Computed values

HSE06+D3(BJ) gives SrCaSCl2 (space group #10) a hole effective mass (harmonic mean over directions) of 1.049 m_0, a polycrystalline shear modulus in the Voigt-Reuss-Hill approximation of 15.20 GPa, a Hill Young's modulus EH of 38.64 GPa, a highest phonon frequency at q = 0 for the cell used in the calculation of 271.4 1/cm, an E_mix (ref. Ca2SCl2 and Sr2SCl2, both R-3m) of 7.291 meV atom⁻¹ and a Poisson's ratio (Hill) of 0.271.

r2SCAN predicts that Zr substituting for Ti in Ti2Nb3Ge3 (space group P63/mcm) (1 in 8) has a substitution energy of 0.5 eV.

r2SCAN+rVV10 predicts that a sheet of TlOCl (space group Pmmn) (1 layer) has a calculated minimum direct band gap of 1.776 eV.

r2SCAN predicts that Sr substituting for Cs in Cs2InF5 (space group P4/mmm) (1 in 8) has a length of lattice vector c of 4.227 Å, a mean dopant–neighbour distance over the 10 closest atoms of 2.815 Å and a ΔV/V (per-atom volumes) of -2.524 %.

HSE06 gives Rb4SbAsSn2H2 (space group Pm) a calculated band gap of 0.9 eV.

PBEsol gives a (100)-oriented surface of SrLa5In6 (space group #71) (8.3 Å thick film) a N(E) within ~0.2 eV of EF of 1.292 states/eV per atom.

r2SCAN gives neutral interstitial B in Sc4Sb3Te (space group #65) (pure-element reservoirs, 32-atom supercell) a formation energy of 2.6 eV.

MS-PBEl gives an atomically thin sheet of V3Te2 (space group #139) (2L) a calculated band gap of 0.0 eV.